Calculated properties

the reaction RhCl(CO)* → Rh(CO)* + Cl* on Rh(211) was studied in rev-vdW-DF2, where its TS Rh···Cl distance (bond cleavage) equals 2.56 Å, its imaginary frequency of the transition state (magnitude, rigid slab) equals 36 cm^-1, its total net Bader charge of the adsorbed species in the TS geometry equals -0.33 e and its zero-point energy correction to the forward activation energy equals 0.00 eV.